First-principles data

formula; space group; case; functional; remark; E_vac − E_CBM [eV]; experimental value
Al2PAs; Pmn21; (100) surface, 3.9 Å film; WC; -; 3.8; -
zinc-blende Si0.5Ge0.5; -; (110) facet, 5.9 Å film, hydrogen-capped; HSEsol; -; 3.0; -
ordered Sn0.5Ge1.5PbSe3; -; nanosheet; PBE; doubtful; 4.1; -
rhombohedral ordered Cd0.2Hg0.2Zn0.6S; #160; (11-20) facet, 7.8 Å film; HSE06; -; 3.9; -
cubic magnesium oxide; #225; (001) facet, 12.6 Å film; HSE06; -; 1.4; MgO (Fm-3m): electron affinity 0.85 eV
monoclinic Ba2LaTaO6; #12; (010) facet, 6.1 Å film; HSE06@PBE; -; 2.0; -
tetragonal lanthanum silver oxysulfide; #129; (100) facet, 16.4 Å film; PBEsol; -; 2.7; -
orthorhombic LiC; #71; (010) facet, 7.2 Å film; r2SCAN; -; 3.4; -
orthorhombic ordered Cd0.4Hg0.4Zn0.2S; #44; (100) facet, 6.1 Å film; rSCAN; -; 4.4; -
trigonal Mg3Zn2CdO6; #157; (10-10) facet, 5.0 Å film; HSEsol; -; 3.3; -
tetragonal gallium phosphate; #82; (100) facet, 7.4 Å film; WC; -; 5.3; -
Co2SbAsSe2; P21; (001) surface, 17.4 Å film; PBEsol; -; 4.6; -